Relaxed structures from a DFT study of these cases:
- a 2-atom Au cluster on TiN(111), with a full layer of F in the places of the next N
- a single Au adatom on TiN(111), with a full layer of F in the places of the next N
- a 3-atom Au cluster on TiN(111), with a full layer of F in the places of the next N
- a 4-atom Au cluster on TiN(111), with a full layer of F in the places of the next N
- a 5-atom Au cluster on TiN(111), with a full layer of F in the places of the next N
- a 6-atom Au cluster on TiN(111), with a full layer of F in the places of the next N

They can include metastable forms and reference structures, such as a clean host or a free molecule. Learned potentials proposed many of the starting structures, and made any amorphous part.

A slab (Au4F12N36O12Ti48), relaxed in r2SCAN+rVV10 with the first 48 atoms held:
112
Lattice="10.3475 0 0 -5.1737 8.9612 0 0 0 27.9" pbc="T T F"
O 1.725 0 2
O 6.898 0 2
O -0.862 1.494 2
O 4.311 1.494 2
O 1.725 2.987 2
O 6.898 2.987 2
O -0.862 4.481 2
O 4.311 4.481 2
O -3.449 5.974 2
O 1.725 5.974 2
O -0.862 7.468 2
O 4.311 7.468 2
Ti 3.449 0 2.95
Ti 8.623 0 2.95
Ti 0.862 1.494 2.95
Ti 6.036 1.494 2.95
Ti -1.725 2.987 2.95
Ti 3.449 2.987 2.95
Ti 0.862 4.481 2.95
Ti 6.036 4.481 2.95
Ti -1.725 5.974 2.95
Ti 3.449 5.974 2.95
Ti -4.312 7.468 2.95
Ti 0.862 7.468 2.95
N 0 0 4.17
N 5.174 0 4.17
N 2.587 1.494 4.17
N 7.761 1.494 4.17
N 0 2.987 4.17
N 5.174 2.987 4.17
N -2.587 4.481 4.17
N 2.587 4.481 4.17
N 0 5.974 4.17
N 5.174 5.974 4.17
N -2.587 7.468 4.17
N 2.587 7.468 4.17
Ti 1.725 0 5.389
Ti 6.898 0 5.389
Ti -0.862 1.494 5.389
Ti 4.311 1.494 5.389
Ti 1.725 2.987 5.389
Ti 6.898 2.987 5.389
Ti -0.862 4.481 5.389
Ti 4.311 4.481 5.389
Ti -3.449 5.974 5.389
Ti 1.725 5.974 5.389
Ti -0.862 7.468 5.389
Ti 4.311 7.468 5.389
N 3.448 0.003 6.623
N 8.622 0 6.622
N 0.866 1.495 6.624
N 6.036 1.494 6.63
N -1.725 2.99 6.621
N 3.448 2.986 6.623
N 0.864 4.481 6.631
N 6.039 4.482 6.624
N -1.725 5.974 6.622
N 3.448 5.977 6.622
N -4.31 7.469 6.63
N 0.865 7.469 6.624
Ti 10.342 0.008 7.872
Ti 2.59 1.494 7.873
Ti 7.771 1.495 7.871
Ti -0.005 2.981 7.872
Ti 5.169 2.995 7.872
Ti -2.584 4.481 7.87
Ti 2.597 4.482 7.873
Ti -0.006 5.982 7.872
Ti 5.168 5.968 7.87
Ti -2.576 7.469 7.874
Ti 2.59 7.469 7.869
Ti -0.006 8.955 7.873
N 1.732 0.006 9.096
N 4.303 1.492 9.091
N 9.483 1.495 9.051
N 1.73 2.981 9.098
N 6.901 2.996 9.09
N -0.87 4.479 9.088
N 4.311 4.484 9.051
N -3.444 5.97 9.095
N 1.731 5.98 9.094
N -0.862 7.467 9.053
N 4.303 7.471 9.085
N 1.729 8.956 9.095
Ti 8.646 0.029 10.174
Ti 0.822 1.491 10.174
Ti 6.032 1.499 10.169
Ti -1.709 2.96 10.171
Ti 3.476 3.017 10.174
Ti 0.856 4.484 10.174
Ti 5.998 4.481 10.174
Ti -1.698 5.999 10.174
Ti 3.475 5.952 10.171
Ti 0.826 7.463 10.174
Ti 6.026 7.47 10.169
Ti -1.7 8.929 10.181
F 2.586 1.496 11.349
F 5.206 0.013 11.425
F 7.75 1.495 11.428
F -0.01 2.995 11.424
F 5.187 2.981 11.449
F 2.587 4.496 11.415
F 7.759 4.481 11.378
F 0.008 5.967 11.444
F 5.182 5.984 11.437
F -2.611 7.451 11.416
F 2.589 7.47 11.378
F 5.179 8.95 11.449
Au 1.426 0.899 14.216
Au 3.689 2.198 14.222
Au 1.411 3.545 14.249
Au -1.47 8.512 14.202

A slab (Au4F12N36O12Ti48), relaxed in r2SCAN+rVV10 with the first 48 atoms held:
112
Lattice="10.3475 0 0 -5.1737 8.9612 0 0 0 27.9" pbc="T T F"
O 1.725 0 2
O 6.898 0 2
O -0.862 1.494 2
O 4.311 1.494 2
O 1.725 2.987 2
O 6.898 2.987 2
O -0.862 4.481 2
O 4.311 4.481 2
O -3.449 5.974 2
O 1.725 5.974 2
O -0.862 7.468 2
O 4.311 7.468 2
Ti 3.449 0 2.95
Ti 8.623 0 2.95
Ti 0.862 1.494 2.95
Ti 6.036 1.494 2.95
Ti -1.725 2.987 2.95
Ti 3.449 2.987 2.95
Ti 0.862 4.481 2.95
Ti 6.036 4.481 2.95
Ti -1.725 5.974 2.95
Ti 3.449 5.974 2.95
Ti -4.312 7.468 2.95
Ti 0.862 7.468 2.95
N 0 0 4.17
N 5.174 0 4.17
N 2.587 1.494 4.17
N 7.761 1.494 4.17
N 0 2.987 4.17
N 5.174 2.987 4.17
N -2.587 4.481 4.17
N 2.587 4.481 4.17
N 0 5.974 4.17
N 5.174 5.974 4.17
N -2.587 7.468 4.17
N 2.587 7.468 4.17
Ti 1.725 0 5.389
Ti 6.898 0 5.389
Ti -0.862 1.494 5.389
Ti 4.311 1.494 5.389
Ti 1.725 2.987 5.389
Ti 6.898 2.987 5.389
Ti -0.862 4.481 5.389
Ti 4.311 4.481 5.389
Ti -3.449 5.974 5.389
Ti 1.725 5.974 5.389
Ti -0.862 7.468 5.389
Ti 4.311 7.468 5.389
N 3.449 0.002 6.63
N 8.625 0.001 6.622
N 0.862 1.492 6.623
N 6.035 1.497 6.625
N -1.725 2.988 6.63
N 3.451 2.988 6.623
N 0.862 4.483 6.624
N 6.035 4.479 6.624
N -1.723 5.974 6.622
N 3.449 5.974 6.63
N -4.312 7.471 6.624
N 0.862 7.466 6.623
Ti 5.181 0 7.871
Ti 10.344 0.001 7.87
Ti 2.584 1.504 7.873
Ti 7.759 1.486 7.872
Ti 0.007 2.987 7.873
Ti 5.171 2.989 7.874
Ti -2.589 4.489 7.873
Ti 2.585 4.472 7.873
Ti -0.003 5.976 7.869
Ti 5.182 5.974 7.871
Ti -2.588 7.46 7.872
Ti 2.585 7.477 7.872
N 1.719 0.001 9.097
N 4.313 1.502 9.092
N 9.487 1.487 9.087
N 1.724 2.987 9.056
N 6.891 2.988 9.099
N -0.861 4.488 9.09
N 4.314 4.473 9.09
N -3.446 5.975 9.055
N 1.719 5.975 9.096
N -0.857 7.462 9.084
N 4.317 7.475 9.086
N 1.728 8.96 9.055
Ti 8.597 0 10.171
Ti 0.869 1.526 10.174
Ti 6.049 1.458 10.175
Ti -1.717 2.985 10.174
Ti 3.413 2.99 10.179
Ti 0.871 4.45 10.174
Ti 6.046 4.518 10.175
Ti -1.751 5.981 10.171
Ti 3.46 5.975 10.169
Ti 6.048 7.436 10.175
Ti 0.871 7.501 10.174
Ti -1.714 8.957 10.169
F 2.585 1.465 11.414
F 7.772 1.49 11.422
F -0.01 2.989 11.445
F 5.173 2.986 11.352
F -2.574 4.487 11.416
F 2.584 4.513 11.418
F 0.001 5.977 11.384
F -2.584 7.479 11.431
F 2.592 7.459 11.426
F -5.172 8.96 11.384
F 5.161 5.98 11.454
F -0.012 8.96 11.453
Au 2.663 2.994 14.243
Au 7.271 3.028 14.22
Au 4.957 4.317 14.197
Au 4.977 1.709 14.257

A slab (Au4F12N36O12Ti48), relaxed in r2SCAN+rVV10 with the first 48 atoms held:
112
Lattice="10.3475 0 0 -5.1737 8.9612 0 0 0 27.9" pbc="T T F"
O 1.725 0 2
O 6.898 0 2
O -0.862 1.494 2
O 4.311 1.494 2
O 1.725 2.987 2
O 6.898 2.987 2
O -0.862 4.481 2
O 4.311 4.481 2
O -3.449 5.974 2
O 1.725 5.974 2
O -0.862 7.468 2
O 4.311 7.468 2
Ti 3.449 0 2.95
Ti 8.623 0 2.95
Ti 0.862 1.494 2.95
Ti 6.036 1.494 2.95
Ti -1.725 2.987 2.95
Ti 3.449 2.987 2.95
Ti 0.862 4.481 2.95
Ti 6.036 4.481 2.95
Ti -1.725 5.974 2.95
Ti 3.449 5.974 2.95
Ti -4.312 7.468 2.95
Ti 0.862 7.468 2.95
N 0 0 4.17
N 5.174 0 4.17
N 2.587 1.494 4.17
N 7.761 1.494 4.17
N 0 2.987 4.17
N 5.174 2.987 4.17
N -2.587 4.481 4.17
N 2.587 4.481 4.17
N 0 5.974 4.17
N 5.174 5.974 4.17
N -2.587 7.468 4.17
N 2.587 7.468 4.17
Ti 1.725 0 5.389
Ti 6.898 0 5.389
Ti -0.862 1.494 5.389
Ti 4.311 1.494 5.389
Ti 1.725 2.987 5.389
Ti 6.898 2.987 5.389
Ti -0.862 4.481 5.389
Ti 4.311 4.481 5.389
Ti -3.449 5.974 5.389
Ti 1.725 5.974 5.389
Ti -0.862 7.468 5.389
Ti 4.311 7.468 5.389
N 3.448 0.003 6.624
N 0.865 1.494 6.624
N 6.035 1.495 6.632
N -1.726 2.989 6.624
N 3.449 2.985 6.624
N 0.863 4.48 6.631
N 6.038 4.48 6.624
N -1.726 5.973 6.622
N 3.447 5.977 6.624
N -4.311 7.468 6.631
N 0.866 7.468 6.624
N 3.447 8.958 6.622
Ti 10.34 0.007 7.87
Ti 2.589 1.496 7.87
Ti 7.77 1.49 7.87
Ti -0.005 2.98 7.879
Ti 5.167 2.995 7.881
Ti -2.585 4.483 7.867
Ti 2.597 4.479 7.873
Ti -0.005 5.982 7.87
Ti 5.169 5.968 7.871
Ti -2.578 7.466 7.878
Ti 2.588 7.47 7.876
Ti -0.003 8.954 7.872
N -0.862 1.498 9.036
N 4.313 4.472 9.042
N -0.868 7.467 9.038
N 1.731 0.008 9.095
N 4.302 1.497 9.097
N 1.729 2.978 9.098
N 6.901 2.997 9.096
N -0.874 4.479 9.093
N -3.439 5.97 9.093
N 1.732 5.984 9.103
N 4.299 7.47 9.1
N 1.732 8.95 9.1
Ti 8.656 0.058 10.17
Ti 0.817 1.49 10.175
Ti 6.038 1.487 10.172
Ti 8.64 2.949 10.176
Ti 3.467 3.023 10.189
Ti 0.857 4.481 10.17
Ti 5.996 4.495 10.175
Ti 3.488 5.92 10.167
Ti -1.697 6.007 10.177
Ti 0.796 7.471 10.169
Ti 6.032 7.467 10.17
Ti -1.696 8.929 10.176
F 2.569 1.476 11.355
F 7.75 1.488 11.441
F 0.003 2.999 11.432
F 5.212 2.987 11.406
F -2.584 4.482 11.368
F 2.56 4.494 11.426
F 0.017 5.969 11.445
F 5.181 5.994 11.445
F -2.6 7.469 11.428
F 2.582 7.476 11.411
F 5.173 8.944 11.442
F 5.185 0.005 11.452
Au 2.825 6.812 13.654
Au 3.995 2.006 14.127
Au 3.463 4.399 14.615
Au 3.033 6.489 16.155

A slab (Au4F12N36O12Ti48), relaxed in r2SCAN+rVV10 with the first 48 atoms held:
112
Lattice="10.3475 0 0 -5.1737 8.9612 0 0 0 27.9" pbc="T T F"
O 1.725 0 2
O 6.898 0 2
O -0.862 1.494 2
O 4.311 1.494 2
O 1.725 2.987 2
O 6.898 2.987 2
O -0.862 4.481 2
O 4.311 4.481 2
O -3.449 5.974 2
O 1.725 5.974 2
O -0.862 7.468 2
O 4.311 7.468 2
Ti 3.449 0 2.95
Ti 8.623 0 2.95
Ti 0.862 1.494 2.95
Ti 6.036 1.494 2.95
Ti -1.725 2.987 2.95
Ti 3.449 2.987 2.95
Ti 0.862 4.481 2.95
Ti 6.036 4.481 2.95
Ti -1.725 5.974 2.95
Ti 3.449 5.974 2.95
Ti -4.312 7.468 2.95
Ti 0.862 7.468 2.95
N 0 0 4.17
N 5.174 0 4.17
N 2.587 1.494 4.17
N 7.761 1.494 4.17
N 0 2.987 4.17
N 5.174 2.987 4.17
N -2.587 4.481 4.17
N 2.587 4.481 4.17
N 0 5.974 4.17
N 5.174 5.974 4.17
N -2.587 7.468 4.17
N 2.587 7.468 4.17
Ti 1.725 0 5.389
Ti 6.898 0 5.389
Ti -0.862 1.494 5.389
Ti 4.311 1.494 5.389
Ti 1.725 2.987 5.389
Ti 6.898 2.987 5.389
Ti -0.862 4.481 5.389
Ti 4.311 4.481 5.389
Ti -3.449 5.974 5.389
Ti 1.725 5.974 5.389
Ti -0.862 7.468 5.389
Ti 4.311 7.468 5.389
N 3.453 0.001 6.624
N 8.622 0.002 6.633
N 0.861 1.496 6.623
N 6.035 1.492 6.625
N -1.722 2.987 6.624
N 3.45 2.987 6.633
N 0.861 4.479 6.622
N 6.034 4.483 6.625
N -1.724 5.974 6.632
N 3.453 5.974 6.624
N 0.861 7.471 6.624
N 6.034 7.465 6.622
Ti 5.175 0.004 7.873
Ti 2.582 1.485 7.874
Ti 7.753 1.502 7.878
Ti 0.002 2.99 7.869
Ti 5.184 2.986 7.877
Ti 2.582 4.489 7.872
Ti 7.755 4.472 7.873
Ti 0.011 5.973 7.872
Ti 5.175 5.977 7.871
Ti -2.594 7.476 7.871
Ti 2.583 7.459 7.871
Ti -5.163 8.959 7.871
N 1.726 0.005 9.033
N 6.9 2.98 9.042
N 1.72 5.972 9.033
N 6.887 0.004 9.1
N -0.859 1.503 9.098
N 4.319 1.485 9.1
N 1.713 2.988 9.093
N -0.855 4.474 9.092
N 4.318 4.492 9.106
N 6.886 5.976 9.1
N -0.856 7.477 9.096
N 4.319 7.456 9.096
Ti 3.399 0.003 10.176
Ti 0.887 1.455 10.176
Ti 6.058 1.536 10.197
Ti 3.444 2.983 10.172
Ti 8.579 2.997 10.177
Ti 6.074 4.427 10.17
Ti 0.885 4.518 10.175
Ti -1.724 5.971 10.168
Ti 3.382 5.981 10.169
Ti 0.892 7.427 10.173
Ti -4.281 7.526 10.164
Ti 3.449 8.954 10.17
F 2.591 1.507 11.438
F 7.803 1.484 11.416
F 0.004 2.989 11.365
F 5.143 3.014 11.428
F -2.571 4.501 11.44
F 2.599 4.476 11.438
F -0.015 5.976 11.433
F 5.168 5.997 11.409
F -2.589 7.45 11.439
F 2.596 7.477 11.448
F -0.015 8.93 11.355
F 5.163 8.954 11.439
Au 5.793 5.65 13.645
Au 6.097 0.809 14.084
Au 6.266 3.23 14.664
Au 6.652 5.46 16.016

A slab (Au4F12N36O12Ti48), relaxed in r2SCAN+rVV10 with the first 48 atoms held:
112
Lattice="10.3475 0 0 -5.1737 8.9612 0 0 0 27.9" pbc="T T F"
O 1.725 0 2
O 6.898 0 2
O -0.862 1.494 2
O 4.311 1.494 2
O 1.725 2.987 2
O 6.898 2.987 2
O -0.862 4.481 2
O 4.311 4.481 2
O -3.449 5.974 2
O 1.725 5.974 2
O -0.862 7.468 2
O 4.311 7.468 2
Ti 3.449 0 2.95
Ti 8.623 0 2.95
Ti 0.862 1.494 2.95
Ti 6.036 1.494 2.95
Ti -1.725 2.987 2.95
Ti 3.449 2.987 2.95
Ti 0.862 4.481 2.95
Ti 6.036 4.481 2.95
Ti -1.725 5.974 2.95
Ti 3.449 5.974 2.95
Ti -4.312 7.468 2.95
Ti 0.862 7.468 2.95
N 0 0 4.17
N 5.174 0 4.17
N 2.587 1.494 4.17
N 7.761 1.494 4.17
N 0 2.987 4.17
N 5.174 2.987 4.17
N -2.587 4.481 4.17
N 2.587 4.481 4.17
N 0 5.974 4.17
N 5.174 5.974 4.17
N -2.587 7.468 4.17
N 2.587 7.468 4.17
Ti 1.725 0 5.389
Ti 6.898 0 5.389
Ti -0.862 1.494 5.389
Ti 4.311 1.494 5.389
Ti 1.725 2.987 5.389
Ti 6.898 2.987 5.389
Ti -0.862 4.481 5.389
Ti 4.311 4.481 5.389
Ti -3.449 5.974 5.389
Ti 1.725 5.974 5.389
Ti -0.862 7.468 5.389
Ti 4.311 7.468 5.389
N 3.448 0.002 6.617
N 0.859 1.491 6.629
N 6.048 1.477 6.616
N 3.449 2.994 6.617
N 8.626 2.979 6.616
N 0.873 4.489 6.625
N 6.042 4.485 6.62
N -1.728 5.974 6.62
N 3.452 5.976 6.627
N 0.861 7.463 6.626
N 6.023 7.47 6.628
N 3.452 8.957 6.633
Ti 0.004 3.002 7.829
Ti 5.19 2.972 7.806
Ti -2.598 7.472 7.827
Ti 2.586 7.456 7.843
Ti 0.006 0.004 7.901
Ti 2.588 1.504 7.86
Ti 7.771 1.487 7.882
Ti -2.574 4.471 7.864
Ti 2.599 4.496 7.884
Ti 5.183 5.949 7.872
Ti -0.013 5.972 7.876
Ti -0.009 8.955 7.872
N 4.318 1.481 9.039
N 6.925 2.964 9.047
N -0.85 4.481 9.041
N 9.471 1.47 9.123
N 1.745 2.982 9.086
N 4.3 4.541 9.09
N 1.76 5.978 9.138
N 6.855 6.022 9.122
N -0.871 7.469 9.079
N 4.304 7.462 9.073
N 1.715 8.946 9.094
N -3.459 8.952 9.071
Ti 3.418 0.002 10.149
Ti 3.549 2.999 10.121
Ti 6.037 4.416 10.133
Ti -1.739 5.96 10.13
Ti 0.862 1.498 10.193
Ti 6.017 1.515 10.164
Ti -1.682 3.018 10.151
Ti 0.84 4.463 10.167
Ti 0.889 7.447 10.225
Ti -4.366 7.578 10.302
Ti 3.359 8.881 10.275
Ti 3.455 6.154 10.396
F 5.042 0.066 11.35
F 2.76 1.619 11.344
F 2.614 4.376 11.327
F 7.787 1.6 11.368
F 0.006 2.992 11.427
F 5.206 2.962 11.424
F 7.769 4.463 11.372
F -0.135 5.891 11.381
F -2.528 7.407 11.381
F 5.276 5.653 11.452
F 4.388 7.718 11.547
F 0.874 0.246 11.65
Au 2.053 7.447 12.487
Au 6.767 0.738 13.989
Au 2.361 5.189 14.008
Au 1.845 7.425 15.171

A slab (Au4F12N36O12Ti48), relaxed in RPBE with the first 48 atoms held:
112
Lattice="10.3475 0 0 -5.1737 8.9612 0 0 0 27.9" pbc="T T F"
O 1.725 0 2
O 6.898 0 2
O -0.862 1.494 2
O 4.311 1.494 2
O 1.725 2.987 2
O 6.898 2.987 2
O -0.862 4.481 2
O 4.311 4.481 2
O -3.449 5.974 2
O 1.725 5.974 2
O -0.862 7.468 2
O 4.311 7.468 2
Ti 3.449 0 2.95
Ti 8.623 0 2.95
Ti 0.862 1.494 2.95
Ti 6.036 1.494 2.95
Ti -1.725 2.987 2.95
Ti 3.449 2.987 2.95
Ti 0.862 4.481 2.95
Ti 6.036 4.481 2.95
Ti -1.725 5.974 2.95
Ti 3.449 5.974 2.95
Ti -4.312 7.468 2.95
Ti 0.862 7.468 2.95
N 0 0 4.17
N 5.174 0 4.17
N 2.587 1.494 4.17
N 7.761 1.494 4.17
N 0 2.987 4.17
N 5.174 2.987 4.17
N -2.587 4.481 4.17
N 2.587 4.481 4.17
N 0 5.974 4.17
N 5.174 5.974 4.17
N -2.587 7.468 4.17
N 2.587 7.468 4.17
Ti 1.725 0 5.389
Ti 6.898 0 5.389
Ti -0.862 1.494 5.389
Ti 4.311 1.494 5.389
Ti 1.725 2.987 5.389
Ti 6.898 2.987 5.389
Ti -0.862 4.481 5.389
Ti 4.311 4.481 5.389
Ti -3.449 5.974 5.389
Ti 1.725 5.974 5.389
Ti -0.862 7.468 5.389
Ti 4.311 7.468 5.389
N 3.449 0 6.664
N 8.624 0 6.657
N 0.862 1.492 6.658
N 6.035 1.496 6.659
N -1.725 2.987 6.664
N 3.451 2.987 6.657
N 0.862 4.483 6.659
N 6.035 4.479 6.658
N -1.723 5.974 6.657
N 3.448 5.974 6.664
N -4.312 7.47 6.659
N 0.861 7.466 6.658
Ti 5.181 -0.001 7.923
Ti 10.344 0 7.925
Ti 2.584 1.502 7.924
Ti 7.759 1.486 7.924
Ti 0.008 2.987 7.923
Ti 5.171 2.988 7.926
Ti -2.589 4.489 7.924
Ti 2.585 4.472 7.924
Ti -0.003 5.976 7.925
Ti 5.181 5.974 7.922
Ti -2.589 7.46 7.924
Ti 2.584 7.476 7.925
N 6.899 0 9.129
N 1.726 2.987 9.129
N -3.448 5.973 9.129
N 1.719 0 9.175
N -0.86 1.487 9.166
N 4.314 1.5 9.168
N 6.892 2.988 9.175
N -0.86 4.487 9.168
N 4.314 4.474 9.166
N 1.719 5.975 9.175
N -0.86 7.462 9.166
N 4.314 7.474 9.168
Ti 8.592 0.003 10.271
Ti 0.873 1.528 10.272
Ti 6.048 1.46 10.272
Ti -1.717 2.985 10.269
Ti 3.418 2.989 10.272
Ti 0.875 4.447 10.272
Ti 6.045 4.515 10.272
Ti -1.756 5.976 10.271
Ti 3.457 5.972 10.27
Ti 6.048 7.434 10.272
Ti 0.872 7.502 10.271
Ti -1.717 8.96 10.27
F 5.174 2.987 11.531
F 0 5.976 11.534
F -5.174 8.96 11.534
F 5.165 0 11.596
F 2.589 1.485 11.578
F 7.764 1.502 11.581
F -0.009 2.988 11.593
F 2.589 4.49 11.581
F 7.764 4.473 11.576
F 5.165 5.975 11.597
F -2.585 7.476 11.585
F 2.59 7.46 11.581
Au 2.732 3.009 15.546
Au 7.475 3.045 15.543
Au 5.093 4.35 15.506
Au 5.113 1.705 15.586

A slab (Au4F12N36O12Ti48), relaxed in PBEsol with the first 48 atoms held:
112
Lattice="10.3475 0 0 -5.1737 8.9612 0 0 0 27.9" pbc="T T F"
O 1.725 0 2
O 6.898 0 2
O -0.862 1.494 2
O 4.311 1.494 2
O 1.725 2.987 2
O 6.898 2.987 2
O -0.862 4.481 2
O 4.311 4.481 2
O -3.449 5.974 2
O 1.725 5.974 2
O -0.862 7.468 2
O 4.311 7.468 2
Ti 3.449 0 2.95
Ti 8.623 0 2.95
Ti 0.862 1.494 2.95
Ti 6.036 1.494 2.95
Ti -1.725 2.987 2.95
Ti 3.449 2.987 2.95
Ti 0.862 4.481 2.95
Ti 6.036 4.481 2.95
Ti -1.725 5.974 2.95
Ti 3.449 5.974 2.95
Ti -4.312 7.468 2.95
Ti 0.862 7.468 2.95
N 0 0 4.17
N 5.174 0 4.17
N 2.587 1.494 4.17
N 7.761 1.494 4.17
N 0 2.987 4.17
N 5.174 2.987 4.17
N -2.587 4.481 4.17
N 2.587 4.481 4.17
N 0 5.974 4.17
N 5.174 5.974 4.17
N -2.587 7.468 4.17
N 2.587 7.468 4.17
Ti 1.725 0 5.389
Ti 6.898 0 5.389
Ti -0.862 1.494 5.389
Ti 4.311 1.494 5.389
Ti 1.725 2.987 5.389
Ti 6.898 2.987 5.389
Ti -0.862 4.481 5.389
Ti 4.311 4.481 5.389
Ti -3.449 5.974 5.389
Ti 1.725 5.974 5.389
Ti -0.862 7.468 5.389
Ti 4.311 7.468 5.389
N 3.449 0 6.615
N 8.624 0 6.611
N 0.862 1.492 6.612
N 6.035 1.496 6.612
N -1.725 2.987 6.615
N 3.451 2.987 6.611
N 0.862 4.482 6.612
N 6.035 4.479 6.612
N -1.723 5.974 6.611
N 3.449 5.974 6.615
N -4.312 7.469 6.612
N 0.862 7.466 6.612
Ti 5.179 0 7.849
Ti 10.345 0 7.849
Ti 2.585 1.501 7.85
Ti 7.759 1.487 7.85
Ti -0.002 5.975 7.849
Ti 5.18 5.974 7.849
Ti -2.589 7.461 7.85
Ti 0.006 2.987 7.85
Ti 5.172 2.988 7.851
Ti -2.589 4.487 7.85
Ti 2.585 4.474 7.85
Ti 2.585 7.474 7.85
N 6.899 0 9.032
N 1.725 2.987 9.033
N -3.448 5.974 9.032
N 1.721 0 9.059
N 4.313 1.498 9.057
N 9.486 1.49 9.054
N 6.894 2.987 9.061
N -0.862 4.485 9.055
N 4.313 4.476 9.056
N 1.721 5.974 9.059
N -0.86 7.464 9.053
N 4.313 7.471 9.054
Ti 8.603 0.001 10.126
Ti 0.869 1.515 10.127
Ti 6.045 1.471 10.129
Ti -1.72 2.986 10.127
Ti 3.428 2.988 10.132
Ti 0.87 4.459 10.127
Ti 6.043 4.503 10.13
Ti -1.744 5.976 10.126
Ti 3.455 5.973 10.125
Ti 6.043 7.446 10.126
Ti 0.869 7.49 10.126
Ti -1.719 8.96 10.125
F 5.174 2.987 11.339
F 2.584 1.482 11.374
F 7.766 1.492 11.376
F -0.004 2.987 11.387
F -2.581 4.483 11.374
F 2.584 4.493 11.376
F 0 5.976 11.352
F 5.168 5.978 11.392
F -2.586 7.472 11.381
F 2.588 7.464 11.379
F -5.174 8.959 11.352
F -0.006 8.958 11.391
Au 5.087 1.724 14.641
Au 2.789 3.008 14.604
Au 7.37 3.035 14.599
Au 5.072 4.319 14.56

A slab (Au4F12N36O12Ti48), relaxed in RPBE with the first 48 atoms held:
112
Lattice="10.3475 0 0 -5.1737 8.9612 0 0 0 27.9" pbc="T T F"
O 1.725 0 2
O 6.898 0 2
O -0.862 1.494 2
O 4.311 1.494 2
O 1.725 2.987 2
O 6.898 2.987 2
O -0.862 4.481 2
O 4.311 4.481 2
O -3.449 5.974 2
O 1.725 5.974 2
O -0.862 7.468 2
O 4.311 7.468 2
Ti 3.449 0 2.95
Ti 8.623 0 2.95
Ti 0.862 1.494 2.95
Ti 6.036 1.494 2.95
Ti -1.725 2.987 2.95
Ti 3.449 2.987 2.95
Ti 0.862 4.481 2.95
Ti 6.036 4.481 2.95
Ti -1.725 5.974 2.95
Ti 3.449 5.974 2.95
Ti -4.312 7.468 2.95
Ti 0.862 7.468 2.95
N 0 0 4.17
N 5.174 0 4.17
N 2.587 1.494 4.17
N 7.761 1.494 4.17
N 0 2.987 4.17
N 5.174 2.987 4.17
N -2.587 4.481 4.17
N 2.587 4.481 4.17
N 0 5.974 4.17
N 5.174 5.974 4.17
N -2.587 7.468 4.17
N 2.587 7.468 4.17
Ti 1.725 0 5.389
Ti 6.898 0 5.389
Ti -0.862 1.494 5.389
Ti 4.311 1.494 5.389
Ti 1.725 2.987 5.389
Ti 6.898 2.987 5.389
Ti -0.862 4.481 5.389
Ti 4.311 4.481 5.389
Ti -3.449 5.974 5.389
Ti 1.725 5.974 5.389
Ti -0.862 7.468 5.389
Ti 4.311 7.468 5.389
N 3.452 0 6.658
N 8.623 0.001 6.666
N 0.861 1.496 6.658
N 6.035 1.492 6.658
N -1.722 2.987 6.658
N 3.449 2.987 6.667
N 0.861 4.479 6.658
N 6.035 4.483 6.658
N -1.724 5.974 6.666
N 3.452 5.974 6.658
N 0.861 7.47 6.658
N 6.035 7.466 6.658
Ti 0.01 -0.001 7.922
Ti 5.174 0.001 7.926
Ti 2.581 1.485 7.924
Ti 7.755 1.503 7.925
Ti 0 2.988 7.926
Ti 5.184 2.987 7.924
Ti 2.582 4.489 7.923
Ti 7.755 4.472 7.923
Ti 0.011 5.974 7.924
Ti 5.174 5.974 7.926
Ti -2.593 7.476 7.923
Ti 2.582 7.459 7.923
N 1.725 0 9.116
N 6.898 2.987 9.117
N 1.724 5.974 9.116
N 6.889 0.001 9.174
N -0.859 1.502 9.176
N 4.316 1.486 9.175
N 1.715 2.987 9.174
N -0.857 4.473 9.174
N 4.316 4.489 9.177
N 6.889 5.975 9.174
N -0.857 7.476 9.176
N 4.316 7.46 9.175
Ti 3.403 0.001 10.276
Ti 8.621 -0.001 10.27
Ti 0.886 1.454 10.275
Ti 6.059 1.533 10.278
Ti 3.448 2.985 10.27
Ti 8.575 2.99 10.276
Ti 6.063 4.439 10.273
Ti 0.886 4.52 10.275
Ti -1.725 5.973 10.269
Ti 3.398 5.976 10.272
Ti 0.888 7.429 10.275
Ti -4.286 7.511 10.272
F 0 2.988 11.519
F 5.172 5.978 11.549
F -0.001 8.959 11.517
F 2.592 1.505 11.59
F 7.771 1.482 11.587
F 5.161 2.994 11.586
F -2.583 4.495 11.594
F 2.595 4.474 11.592
F -0.013 5.975 11.59
F -2.585 7.455 11.593
F 2.597 7.476 11.596
F 5.162 8.956 11.594
Au 5.197 5.838 14.576
Au 5.694 0.975 15.807
Au 5.451 3.502 15.923
Au 5.303 5.907 17.172
